DFT results

[r2SCAN-D4//ωB97X-D3(BJ)] gaseous MnEt(CO)5, name: pentacarbonyl(ethyl)manganese (remark: not checked against measurements; the double hybrid and the other functionals disagree): vertical ionization energy = 8.73 eV, adiabatic ionization energy (AIE) = 8.18 eV
[optB86b-vdW on r2SCAN geometries] ZrSi2 in Cmcm, Mn migration by the interstitial mechanism, axes c < a < b (remark: not checked against measurements): migration barrier within the (010) plane = 3.95 eV, Em (3D), upper bound = 5.29 eV, formation energy of the highest transition state for Mn migration, referenced to bulk Mn = 3.43 eV
[HSE06 on r2SCAN geometries] amorphous InGaZnO4 of low density (5.24 g/cm³), H atom (neighbours Ga at 1.55 Å (which has 3 O); nearest O at 2.69 and 2.71 Å) at an O vacancy holding one H (charge 0; as H on metal; the missing O was bonded to 2 In and 1 Ga; nearest metals Ga at 2.0 Å, In at 2.3 Å, In at 2.9 Å, Ga at 3.0 Å and In at 3.5 Å) (remark: not checked against measurements; a learned potential made the glass; it may ionize in a larger cell; this form is never the stable one in HSE06): isotropic ¹H HFCC = 7.6 MHz, ¹H A-tensor principal value (smallest by absolute value) = 6.8 MHz, second-strongest principal hyperfine coupling to the hydrogen-1 nucleus = 7.0 MHz, ¹H hyperfine interaction along the principal axis of strongest coupling = 9.1 MHz
[PBEsol on HSE06 geometries] baddeleyite-type HfO2, N_O-Sc_Hf associate, charge -1, spin 1/2, on the O site with 4 Hf at a mean 2.20 Å, about C1 symmetry, nucleus: O with 4 Hf at 2.12 to 2.29 Å, 2.61 Å from the atom with the most spin (remark: this charge is never the stable one; the sign means little, as η is near 1): ¹⁷O nuclear quadrupole coupling e²Qq/h = -0.70 MHz
[ωB97M-V//r2SCAN+rVV10] α-cristobalite SiO2(101) with 4.9 single silanols per nm², reaction O-Fe(C5H5)* + H2O + H2O → O-Fe(OH)* + CpH + H2O (co-reactant's ligand exchange; following O-H* + FeCp2 → O-Fe(C5H5)* + CpH; the grafted Fe is bonded to one O and one OH of the surface), 1.63 nm² cell (remark: r2SCAN+rVV10 missed its lab check on barriers): forward reaction barrier from the adsorbed state = 1.55 eV, transition-state energy relative to the separated reactants = 0.04 eV, activation energy of the reverse reaction starting from the adsorbed products = 1.26 eV, ΔE‡_overall, largest rise from any state to a subsequent one, desorption step included = 1.70 eV
[r2SCAN+rVV10] polar orthorhombic (Pca21) ZrO2 with Ti on 12.5% of the cation sites, (111) film at 0% biaxial strain, one quasi-random Zr28Ti4O64 cell, uniform polarization reversal through the tetragonal structure (remark: not checked against measurements): polarization reversal barrier = 36.5 meV per formula unit, energy of the switched state referenced to the as-built state, dopants staying on the same sites = 4.0 meV per formula unit, half of the polarisation reversal 2P_s along the c-axis = 51.8 μC/cm2, out-of-plane spontaneous polarization = 30.2 μC/cm2
[RPBE//rev-vdW-DF2] dissociation of adsorbed HCl into adsorbed Cl and H on Si-terminated PtSi(011) (lattice axes ordered b < a < c) precovered with 7.6 Pt per nm², simulation cell of 1.58 nm² in the surface plane (remark: the surface itself rearranges; the layer rearranges into a lower form than its reference; the layer has a lower arrangement that the search missed; the saddle has no imaginary mode on a rigid slab): reverse reaction barrier with respect to separately adsorbed products = 1.67 eV
[r2SCAN+rVV10//rev-vdW-DF2] H elimination from adsorbed Si2H6 to adsorbed SiH3SiH2 on Si-terminated CoSi2(111) carrying 2.7 Cp/nm², simulation cell of 1.49 nm² in the surface plane (remark: the same calculation in rev-vdW-DF2 missed its lab check on clean surfaces' barriers; the barrier may be far too high, as the path may not begin at the reactant's lowest pose; the layer rearranges into a higher form than its reference, and a lower one may exist; the search may have missed a lower arrangement of the layer; DFT didn't follow the whole path): activation energy from the adsorbed reactant = 1.09 eV, energy of the activated complex relative to the reactant in the gas phase = 0.72 eV